According to HSE06, a defect pair of a H interstitial and a F-for-O substitution in quartz-type GeO₂ (lowest-energy configuration for each charge state) (remark: the pair may not be bound; it may have changed its form; not checked against measurements) has a Fermi level above EV at which the stable charge state changes between +2 and 0, with +2% biaxial strain in the (001) plane of 3.356 eV.